First-principles data

Crystal; System; Theory; Remark; ⁷¹Ga quadrupolar coupling constant C_Q [MHz]; Quadrupole asymmetry parameter η
amorphous InGaZnO₄ cooled from the melt at 3 K/ps; "Ga atom (with a share of the trapped electrons; neighbours O at 1.85, 1.86 and 1.95 Å; nearest metal In at 2.62 Å; 1.54 Å from the defect) at an O vacancy (charge 0; the missing O was bonded to 2 In and 1 Ga; nearest metals Ga at 1.5 Å, In at 1.8 Å, In at 2.4 Å, Zn at 3.2 Å and Zn at 3.2 Å)"; LAK on r²SCAN geometries; "such values missed their lab check; a learned potential made the glass"; 20.5; 0.76